{"formula": "amorphous In-Zn oxide (In:Zn = 1:2)", "case": "H atom (neighbours In at 1.86 Å (which has 4 O), In at 1.99 Å (4 O); nearest O at 2.67 and 2.69 Å) at an O vacancy holding one H (charge +1; as H on metal; the missing O was bonded to 4 In; nearest metals In at 1.9 Å, In at 2.2 Å, In at 2.5 Å, Zn at 2.9 Å and In at 2.9 Å)", "xc": "DFT-r2SCAN", "remark": "such values missed their lab check, which had only other elements; a learned potential made the glass", "nuclear quadrupole coupling constant C_Q of ²H [MHz]": 0.050, "quadrupole asymmetry parameter η": 0.30}
{"formula": "gas-phase ion-pair formation e⁻ + Sb(OEt) → Sb⁻ + OEt⁺ (rearranged) + e⁻", "xc": "B2GP-PLYP-D3(BJ)//ωB97X-D3(BJ)", "remark": "not checked against measurements", "thermochemical onset at 0 K [eV]": 7.84}
{"formula": "HfO2 with the tetragonal P42/nmc structure", "case": "polar-phase (011) in-plane lattice, ε_∥ = +2%, this phase in its lowest-energy epitaxial orientation", "xc": "DFT-PBEsol", "remark": "the same calculation in r2SCAN+rVV10 missed its lab check; the tetragonal cell is distorted, and is tetragonal only on average", "average low-frequency dielectric constant at constant strain": 29.5, "zero-frequency out-of-plane permittivity, strain-clamped, with in-plane fourfold axis": 37.7, "lowest eigenvalue of the clamped static dielectric tensor": 18.6, "middle principal static relative permittivity at fixed strain": 32.3, "highest principal static relative permittivity at constant strain": 37.7}
{"formula": "wurtzite AlN with Zr on 6.25% of the cation sites and compensating vacancies on 2.08% of the cation sites", "case": "stress-free, one quasi-random Al44Zr3N48 cell, uniform polarization reversal through the layered hexagonal structure", "xc": "DFT-r2SCAN", "remark": "the same calculation in r2SCAN+rVV10 missed its lab check; real films switch at far lower fields", "intrinsic switching field from the maximum slope of the energy path, forward [MV/cm]": 24.6, "intrinsic coercive field from the maximum slope of the switching path, backward [MV/cm]": 24.7}
{"formula": "polar orthorhombic (Pca21) HfO2 with Be on 3.12% of the cation sites and compensating vacancies on 1.56% of the O sites", "case": "(111) film at +2% biaxial strain, one quasi-random Hf31BeO63 cell, single domain, axis 1 the long one and 3 along the polarization as counted from fluorite", "xc": "DFT-r2SCAN", "remark": "not checked against measurements", "piezoelectric constant e33 [C/m²]": -1.74, "piezoelectric constant e31 [C/m²]": -2.90, "piezoelectric constant e32 [C/m²]": -1.72, "piezoelectric constant e15 [C/m²]": -0.35, "piezoelectric constant e24 [C/m²]": 0.55}
{"formula": "gaseous SiHFBr2", "case": "name: dibromofluorosilane", "xc": "r²SCAN-D4//ωB97X-D3(BJ)", "remark": "not checked against measurements", "electron affinity (adiabatic) [eV]": 0.87, "anion vertical detachment energy [eV]": 2.73}
{"formula": "amorphous phase of In-Ga-Zn-O with 1:3:6 cation stoichiometry", "case": "H atom (neighbours Ga at 1.73 Å (which has 3 O), Zn at 1.73 Å (4 O); nearest O at 2.61 and 2.62 Å) at an O vacancy holding one H (charge 0; as H on metal; the missing O was bonded to 2 Ga and 1 Zn; nearest metals Ga at 1.8 Å, Zn at 2.0 Å, Ga at 2.4 Å, Zn at 2.5 Å and Zn at 3.1 Å)", "xc": "LAK on r²SCAN geometries", "remark": "not checked against measurements; a learned potential made the glass; it may ionize in a larger cell; this form is never the stable one in HSE06", "isotropic hyperfine coupling a_iso(¹H) [MHz]": 146, "smallest-magnitude principal value of the ¹H hyperfine tensor [MHz]": 141, "intermediate-magnitude principal value of the ¹H hyperfine tensor [MHz]": 142, "¹H hyperfine coupling tensor principal component (largest in magnitude) [MHz]": 155}
{"formula": "gas-phase reaction Si(NMe2)3(NiPr2) → Si(NMe2)3 + NiPr2", "xc": "a collision-limit estimate on CCSD(T)//PBE0-D3(BJ)", "remark": "not checked against measurements", "upper bound on log10(k∞/s⁻¹) at 200 °C": -21.3, "upper bound on log10(k∞/s⁻¹) at 300 °C": -13.7, "upper bound on log10(k∞/s⁻¹) at 400 °C": -8.5}
{"formula": "amorphous phase of In-Ga-Zn-O with 1:4:1 cation stoichiometry", "case": "Ga atom (bonded to 4 O; 3.31 Å from the defect) at interstitial H (charge -1; as H on metal; nearest metals Ga at 1.5 Å, Zn at 1.7 Å, Ga at 2.9 Å, Ga at 3.3 Å and Ga at 3.4 Å)", "xc": "HSE06 on r²SCAN geometries", "remark": "such values missed their lab check; a learned potential made the glass; usually not the lowest form at this charge", "C_Q (e²qQ/h) of ⁷¹Ga [MHz]": -24.5}
{"formula": "surface reaction C2H4_ads → CH2CH_ads + H_ads on TiN(100), N/Ti termination", "xc": "RPBE//rev-vdW-DF2", "remark": "not checked against measurements", "reaction energy relative to isolated adsorbed species, without coadsorbate interactions [eV]": 0.87}
{"formula": "two-atom system of uncharged Rb and Lu in free space", "case": "lowest electronic state found, relative to the separated-atom limit", "xc": "scalar-relativistic ωB97M-V", "remark": "not checked against measurements", "V(r = 0.8 Å) [eV]": 546.9, "V(r = 0.9 Å) [eV]": 342.0, "V(r = 1 Å) [eV]": 219.7, "V(r = 1.1 Å) [eV]": 145.3, "V(r = 1.2 Å) [eV]": 97.18, "V(r = 1.3 Å) [eV]": 66.24}
{"formula": "adsorbate-free Ta(110) surface", "case": "ordered monolayer of the thiol C6H6S (R-SH → RS* + ½ H2, R = phenyl), packing density 4.35 molecules/nm², 2 per supercell", "xc": "BEEF-vdW on rev-vdW-DF2 geometries", "remark": "this kind of calculation missed its lab check; such changes were mostly too negative", "ΔΦ [eV]": -2.01}
{"formula": "rhombohedral Sb2Te3", "sg": "R-3m", "case": "B on Sb's site, in the growth that favours it most, with chemical potentials relative to the elements of 0 eV for B and -0.33 eV for Sb", "xc": "r²SCAN+rVV10 with HSE06 band edges", "remark": "an unsure finite-size correction; not checked against measurements", "energy of formation for net charge 0 with the electron chemical potential at the VBM [eV]": 1.55, "ΔH_f (E_F = E_VBM + E_g/2) [eV]": 1.55}
{"formula": "amorphous SiO2 with 4.1 OH/nm²", "case": "reaction [C2H3O2]* + HfCp(OMe)3 → OMe* + [C2H3O2]Hf(C5H5)(OMe)2 (HfCp(OMe)3 = (cyclopentadienyl)trimethoxohafnium) at a full inhibitor layer of acetic acid (bound by AcOH + OH* → C2H3O2* + H2O; 3.4 per nm²), 1.45 nm² supercell, gas pressure 10 Pa", "xc": "transition-state theory on r²SCAN+rVV10", "remark": "not checked against measurements; one patch of a glass that a learned potential made; the slab has a lower form; with estimated vibrations", "log10 of the prefactor of the reaction from the adsorbed state in s⁻¹ at 250 °C": 14.1, "base-10 logarithm of the unimolecular rate constant from the adsorbed state in s⁻¹ at 250 °C": 6.1}
{"formula": "otherwise H-covered Ge(110)", "case": "reaction Si3H8(g) → SiH(SiH3)2* + H* (dissociative adsorption) at two bonded surface atoms (bare Ge and bare Ge), 1.36 nm² cell", "xc": "r²SCAN+rVV10", "transition-state interatomic distance of the Si–Ge bond made in the reaction [Å]": 2.96, "transition-state interatomic distance of the H–Ge bond made in the reaction [Å]": 1.71, "TS bond length of the Si–H bond that is cleaved [Å]": 1.72, "ν_i(TS), lower bound [cm⁻¹]": 162}
{"formula": "two-atom system of uncharged Cr and Te in free space", "case": "lowest electronic state found, relative to the separated-atom limit", "xc": "scalar-relativistic r²SCAN", "remark": "not checked against measurements", "V(r = 1.3 Å) [eV]": 47.89, "V(r = 1.4 Å) [eV]": 31.32, "V(r = 1.5 Å) [eV]": 20.52, "V(r = 1.6 Å) [eV]": 12.81, "V(r = 1.8 Å) [eV]": 3.811, "V(r = 2 Å) [eV]": -0.228}
{"formula": "O2 on C2H5-precovered Ru(0001) (5.9 C2H5/nm²)", "case": "slab cell with a surface area of 1.02 nm²", "xc": "RPBE//rev-vdW-DF2", "remark": "the same calculation in rev-vdW-DF2 missed its lab check on clean surfaces; an adsorbed state may be short-lived", "E_ad (negative = bound) [eV]": -0.99}
{"formula": "Al:ZrO2 in the antipolar Pbca phase, 18.8 cation% Al, with compensating V_O on 4.69% of O sites", "case": "cell and ions relaxed to zero stress, single Zr26Al6O61 SQS cell", "xc": "HSE06 on r²SCAN+rVV10 geometries", "remark": "not checked against measurements", "calculated band gap (counting any defect levels) [eV]": 5.14}
{"formula": "amorphous InGaZnO4", "case": "In atom (with a share of the trapped electrons; neighbours O at 2.19, 2.30, 2.37 and 2.56 Å; nearest metal Zn at 2.87 Å; 2.26 Å from the defect) at an O vacancy holding one H (charge -1; as H on metal; the missing O was bonded to 2 In and 2 Zn; nearest metals Zn at 1.6 Å, Zn at 2.2 Å, In at 2.3 Å, In at 2.6 Å and Zn at 3.1 Å)", "xc": "r²SCAN ΔSCF", "remark": "not checked against measurements; a learned potential made the glass; it may ionize in a larger cell; metals trap two of the electrons, and in HSE06 such forms are almost never as stable as charge +1; includes a lasting rearrangement of the glass; without the cell's charged background, about 0.2 eV higher per unit of positive charge", "In 3d core-level binding energy shift relative to the In average in the defect-free film [eV]": -0.77}
{"formula": "rutile TiO2 with 1 Sn for Ti in 8 formula units", "case": "(110) film at 0% biaxial strain, space group C2/m, the ideal rutile cell's axes a ≤ b, single domain at 0 K and fixed strain", "xc": "DFT (LDA)", "remark": "the same calculation in r2SCAN+rVV10 missed its lab check; undoped rutile TiO2 comes out much too soft", "lowest eigenvalue of ε(0)": 177, "second-largest eigenvalue of the total (electronic + ionic) dielectric tensor": 188, "static dielectric constant ε_s (largest principal component)": 660}
{"formula": "gas-phase dissociative ionization e⁻ + SMe → H2CS + H⁺ + 2 e⁻", "case": "parent molecule: methanethiyl radical", "xc": "CCSD(T)//ωB97X-D3(BJ)", "remark": "not checked against measurements", "thermochemical onset at 0 K [eV]": 15.77}
{"formula": "N vacancy near the Si3N4/polar-GaN interfaces", "case": "Si3N4/GaN interface #1 (Ga-polar, (0001)), 5.5 Å on the amorphous Si3N4 side, bonded to 3 Si", "xc": "DFT-HSE06", "remark": "one site in one model; the defect moves or rebonds away from this site; this method missed its lab check", "A_iso(29Si) of the atom with the highest spin population, q = 0 [MHz]": -369.7}
{"formula": "diamond cubic Si", "sg": "Fd-3m", "case": "N on Si's site next to Zn on Si's site, charge 0, spin 1/2, about Cs symmetry, nucleus: Si with 4 Si at 2.36 to 2.38 Å, 3.86 Å from the atom with the most spin, mean of 2 alike", "xc": "DFT-HSE06", "remark": "the isotropic part lacks core polarization", "²⁹Si principal hyperfine coupling constant (smallest in magnitude) [MHz]": -7.04, "median-magnitude eigenvalue of A(²⁹Si) [MHz]": -7.70, "largest-magnitude principal value of the ²⁹Si hyperfine tensor [MHz]": -21.2}
{"formula": "amorphous phase of In-Ga-Zn-O with 1:2:1 cation stoichiometry", "case": "O atom (neighbours Ga at 1.88 Å (which has 4 O), Ga at 1.93 Å (4 O), In at 2.11 Å (6 O), In at 2.51 Å (6 O); 2.37 Å from the defect) at an O vacancy holding one H (charge -1; as H on metal; the missing O was bonded to 1 In and 2 Ga; nearest metals In at 1.6 Å, Ga at 1.7 Å, Ga at 2.0 Å, Zn at 3.4 Å and In at 3.8 Å)", "xc": "LAK on r²SCAN geometries", "remark": "such values missed their lab check; a learned potential made the glass; metals trap two of the electrons, and in HSE06 such forms are almost never as stable as charge +1", "¹⁷O quadrupole coupling C_Q (eQV_zz/h) [MHz]": 3.14, "quadrupole asymmetry parameter η": 0.33}